Simulation summary

| Formula | Space group | System | Functional | Remark | Volume [Å³ per atom] |
|---|---|---|---|---|---|
| Ta2WGe2 | #127 | - | SOGGA | - | 16 |
| La2CoLiC | #123 | - | r²SCAN | - | 21 |
| HfTi2Fe3Ir3Ga3 | #44 | - | PET-OMat-S (machine-learned potential) | - | 14 |
| Mg2PdAl | #123 | -2.4% uniaxial strain along [100] | LAK | - | 17 |
| ordered Hf0.5Ti1.5N | #99 | - | PET-MAD-S 1.6 (machine-learned potential) | - | 13 |
| PbRuO3 | #11 | at 2 GPa | HSE06+D3 | - | 13 |
| CaInSn | P63/mmc | - | HSE | - | 27 |
| Mg6Zr3Sc5 | #38 | Amm2 order with 62% unlike pairs | GGA-PBEsol | - | 23 |
| In3TiSn2N2 | P3m1 | - | HSE | - | 20 |
| Nb2ZrTaW4Si4 | Amm2 | - | optB88-vdW | - | 16 |
| TiNiAl4 | #13 | - | MEAM (force field) | doubtful: it relaxed to a cell whose proportions differ from the given one's by over 8% | 15 |
| FePd3B4 | #25 | spins parallel | GGA-PBEsol | - | 10 |